CoCu3Ni [Cm, monoclinic] by DFT-HSE06 (remark: doubtful: the cell isn't fully relaxed) -> magnetic moment 0.6 μB/atom
YFeI [C2/m, monoclinic] by r2SCAN+D3(BJ) -> magnetic moment 0.4 μB/atom
Sr4RuO6 [R-3c, rhombohedral] by DFT-PBEsol -> magnetic moment 0.2 μB/atom
SrLaCoH6 (110) surface [F-43m, cubic], 10.3 Å slab by DFT-HSE06 -> magnetic moment 0.2 μB/atom